Calculated properties

Mo2Te3Se [P-6m2, hexagonal] by r²SCAN+rVV10 -> electron mass m* in the basal (ab) plane 0.45 mₑ
ScRuZn [Imma, orthorhombic] by r2SCAN meta-GGA -> μ_0M_s 0.10 T, spin polarization of the density of states at the Fermi level 7 %
Hf2FeB2 [P4/mbm] by r2SCAN meta-GGA -> resistivity–mean free path product along the worst axis 39.9 ×10⁻¹⁶ Ω m²
C12H11NO2S [P-1, triclinic] by r²SCAN+rVV10 -> cell volume per atom 10.3 A^3/atom
CaTaAs2 [R-3m, rhombohedral] by r2SCAN meta-GGA -> plasma energy ħω_p 3.49 eV, rms Fermi velocity ⟨v_F²⟩^(1/2) 4.43 ×10⁵ m/s, λ × ρ0 20.0 ×10⁻¹⁶ Ω m², smallest principal plasma frequency 1.65 eV, maximum plasma energy ħω_p 4.11 eV, ρλ product along the best axis 14.5 ×10⁻¹⁶ Ω m²
Fr2TlVF6 [R-3m] by r²SCAN+U -> formation energy from the elements -2.92 eV per atom
YNi2Al10 [Cmcm, orthorhombic] by r2SCAN meta-GGA -> real part ε1 of the complex permittivity for 633 nm light -11, imaginary part of the dielectric function at 633 nm 29
La6BiP2S3 [C2/m, monoclinic] by r²SCAN+rVV10 -> N(EF) with SOC 0.37 per eV per atom